Simulation summary

intermetallic FePd5Pt4Cu2 (space group P4/mmm) was studied in r2SCAN meta-GGA, where its atomic volume equals 14.4 Å³ per atom.